First-principles data

When the Ta$_{Al}$ defect in ordered AlSb$_{0.5}$As$_{0.5}$ (P$\bar{4}$m2) (an ordered alloy, with the pure elements as reservoirs) is calculated with HSE06 (remark: a hybrid suits this metal reservoir poorly; not checked against measurements), the formation energy with the Fermi level at midgap is 2.77 eV, the lowest-formation-energy charge state at midgap is 0.00 e, the defect formation energy of the +2 charge state for E$_{F}$ at the valence band edge is 2.12 eV, the defect formation energy of the +1 charge state for E$_{F}$ at the valence band edge is 2.18 eV and the defect formation energy of the 0 charge state for E$_{F}$ at the valence band edge is 2.77 eV.
We ran r²SCAN on an Y$_{Al}$-H$_{i}$ pair in AlN (aluminum nitride) (charge +1, atom: N with 1 H at 1.02 Å, 3 Al at 1.95 to 1.98 Å and 1 Y at 2.21 Å, 1.0 Å from the defect) and found that its N Bader charge q (ground state) is -2.06 e and its N Bader charge variation ΔQ with respect to the perfect lattice is 0.34 e.
We ran r²SCAN on a Ga$_{Al}$-Ge$_{Al}$ pair in corundum (alumina) (charge -1) (remark: such values missed their lab check) and found that its initial-state E$_{B}$(defective) − E$_{B}$(pristine) for O 1s, averaged over 3 atoms 1.6 Å from the defect center is -0.76 eV, its initial-state O 1s core-level binding energy shift relative to the pristine crystal, averaged over 3 atoms at 2.9 Å from the defect center (lower value of 2 inequivalent site types at that distance) is -0.95 eV, its mean O 1s BE shift vs. defect-free bulk in the initial-state approximation (3 atoms 2.9 Å from the defect centre, higher-valued of 2 groups at this distance) is -0.32 eV and its initial-state E$_{B}$(defective) − E$_{B}$(pristine) for O 1s, averaged over 2 atoms 4.6 Å from the defect center is -0.60 eV.
When Si-doped GaAlAs$_{2}$ (P-4m2, 3.12% of As sites substituted, 6.8×10²⁰ cm⁻³) (ordered alloy, periodic array of neutral dopants, at the undoped r2SCAN lattice) is calculated with r²SCAN (remark: not checked against measurements), the mean linear strain ε$_{lin}$ if the fixed-cell constraint were released is 0.010 %, the lattice strain parallel to c on releasing the cell constraint is 0.060 %, the linear strain transverse to c on releasing the cell constraint is -0.015 %, the linear lattice dilation per unit dopant density is 0.15 Å³ and the calculated shift in band-gap energy when only the dopants' lattice strain is included is -0.002 eV.
We ran r²SCAN on a Ga dangling bond with two As and one O back-bond near the Al$_{2}$O$_{3}$/cation-terminated In$_{0.5}$Ga$_{0.5}$As(001) interface (0.5 Å into the In0.5Ga0.5As from interface 1, the upper cation-terminated (001) face of In0.5Ga0.5As against Al2O3, total charge 0, reaction: among the atoms of Ga-H + HCl, a step that breaks Cl-H and forms In-Cl, Al-O and H-H) (remark: one path at one site in one model; a more direct path may be much lower; the H2 is bound to the site; the products have a lower arrangement; not checked against measurements) and found that its reverse barrier is 0.06 eV.
We ran r²SCAN on an In atom (bonded to 4 O at 2.03 to 2.20 Å) in amorphous In-Ga oxide (In:Ga = 1:1) (defect-free, quenched sample 6) (remark: such values missed their lab check, which had only other elements; a learned potential made the glass; the sign means little, as η is near 1) and found that its quadrupole coupling constant C_Q of ¹¹⁵In is 200 MHz and its asymmetry parameter η of the electric field gradient tensor is 0.92.
When a Be$_{In}$-O$_{P}$ pair in InP (indium phosphide) (in its lowest form at each charge) is calculated with HSE06, the lowest eigenvalue of the elastic dipole tensor in charge state +2, with the Fermi level at the VBM (positive for lattice expansion) is 4.3 eV, the middle eigenvalue of the elastic dipole tensor, charge state +2, E$_{F}$ at the valence band maximum (positive for lattice expansion) is 6.5 eV and the highest principal component of the elastic dipole tensor, P$_{max}$ (charge state +2, Fermi level at the valence band maximum, positive for expansion of the host) is 10.8 eV.
When an ordered monolayer of the phosphonic acid C4H11O3P (R-PO(OH)2 → RPO3H* + ½ H2, R = butyl) on bare θ-TaN(0001), Ta termination is calculated with optB88-vdW on rev-vdW-DF2 geometries (remark: not checked against measurements; the uncoated surface has a lower, rebuilt form; a small difference, which magnifies errors; at one density or more, a head's P has sunk onto the metal, so it's no plain phosphonate; at one density or more, a proton has passed between the heads, so the equation gives their average form; at one density or more, a packing that reacted further is lower, so the layer may not last), the grafting energy per additional molecule between grafting densities of 3.36 and 3.84 nm⁻² (negative = favourable) is -6.1 eV.
When a Be$_{B}$-C$_{N}$ pair in hexagonal boron nitride (at the measured lattice, charge +1, spin 1/2, about Cs symmetry, nucleus: B with 2 N at 1.43 to 1.44 Å and 1 C at 1.53 Å, 2.94 Å from the atom with the most spin, mean of 2 alike) is calculated with HSE06, the nuclear quadrupole coupling constant of ¹¹B is 4.01 MHz, the η$_{Q}$ is 0.10, the site spin magnetisation (Voronoi-cell integration) is -0.001 electrons, the s-orbital spin population in the atom's PAW sphere is 0.002 electrons and the p-projected spin magnetization within the atom's PAW sphere is 0.008 electrons.
When the reaction Al(N(CH3)2)I* → Al(N(CH3)2)* + I* on Al/Cu-terminated θ-CuAl2(101) is calculated with r2SCAN+rVV10//rev-vdW-DF2 (remark: this method puts whole depositions too far uphill), the reaction energy with each species adsorbed separately is -0.13 eV.
We ran r2SCAN with HSE06 band edges on the Ag$_{Ti}$ defect in cubic strontium titanate (Pm$\bar{3}$m) (remark: such peaks were too low in GaN) and found that its emission peak energy for radiative hole capture in charge state -2 is 1.08 eV.
When a C atom (in C2H5Zn; bonded to 2 H, C and Zn) of the adsorbed product of the step ZnEt2 → ZnEt* + Et* on adsorbate-free Ni (111) facet (coverage 1.20 per nm²) is calculated with PBEsol ΔSCF on r2SCAN+rVV10 geometries (remark: not checked against measurements; the product may have lower forms), the core-level C 1s binding-energy shift (relative to C bonded to 2 H, C and Zn in gaseous ZnEt2, after adding the adsorbate-free surface's work function) is -1.08 eV.